Calculated properties

r2SCAN+rVV10 shifted to the HSE06 gap predicts that CsGdCdS3 in Cmcm has an onset of direct absorption at 1 per μm of 3.89 eV, a calculated onset above band gap of 0.13 eV, an onset of direct absorption at 10 per μm of 4.00 eV, a direct absorption at 589 nm of 0.00 per μm and an efficiency of an ideal solar cell 0.5 μm thick by direct absorption of 0.1 %.
r2SCAN+rVV10 predicts that triclinic P2S7 in P-1 has a mean Bader basin volume (P) of 10.3 Å³ and a mean Bader basin volume (S) of 27.7 Å³.
r2SCAN+rVV10 predicts that Ca3La2YTe6 in C2/m has a states at the Fermi level per eV per atom of its element (Ca 3d) of 0.26, a states at the Fermi level per eV per atom of its element (La 5d) of 1.22, a states at the Fermi level per eV per atom of its element (La 4f) of 0.15, a states at the Fermi level per eV per atom of its element (Y 4d) of 0.92, a states at the Fermi level per eV per atom of its element (Te 5s) of 0.003 and a states at the Fermi level per eV per atom of its element (Te 5p) of 0.064.
r2SCAN meta-GGA predicts that tetragonal AgBiCr4O14 in I4 has an electron mass (in the ab plane) of 11 m_e and an electron mass (along c) of 24 m_e.
r2SCAN meta-GGA gives trigonal K3MgPu2O9 in P-3m1 a formation energy of -2.47 eV/atom.
r2SCAN meta-GGA gives monoclinic AgCuTiSe3 in P2_1/m a mean electron effective mass of 1.70 m_e.
r2SCAN + spin-orbit coupling predicts that tetragonal VRh3Pt12 in P4/mmm has a magnetic anisotropy constant of 0.25 MJ/m³, a magnetic anisotropy energy of 0.37 meV per magnetic atom and a spin magnetisation of 0.13 T.
r2SCAN shifted to the HSE06 gap gives cubic potassium calcium trifluoride in Pm-3m a refractive index at long wavelengths of 1.40, an electronic permittivity of 1.96, a refractive index at 589 nm of 1.41, a Abbe number of 98, an onset of direct absorption at 1 per μm of 8.55 eV and a calculated onset above band gap of 0.18 eV. In the lab, KCaF3 (Pnma) shows a refractive index of 1.388 (at 589 nm).
r2SCAN+rVV10 predicts that Sr2NiGe in R3m has a mean Bader charge (Sr) of 0.94 e, a mean Bader charge (Ni) of -0.74 e and a mean Bader charge (Ge) of -1.15 e.
r2SCAN meta-GGA predicts that cubic Rb2CdPuO6 in Fm-3m has a formation energy of -1.91 eV/atom.
r2SCAN+rVV10 predicts that Ba4N2ICl in R-3m has an electrons per atom (filled shells, Ba 5p) of 5.9, a band centre from the valence band top (filled shells, Ba 5p) of -12.65 eV, an electrons per atom (filled shells, N 2p) of 4.8, a band centre from the valence band top (filled shells, N 2p) of -0.50 eV, an electrons per atom (filled shells, I 5p) of 5.7 and a band centre from the valence band top (filled shells, I 5p) of -3.32 eV.
r2SCAN+rVV10 gives monoclinic C10H11BrO2 in P2_1 an electrons per atom (filled shells, Br 4p) of 5.0 and a band centre from the valence band top (filled shells, Br 4p) of -2.30 eV.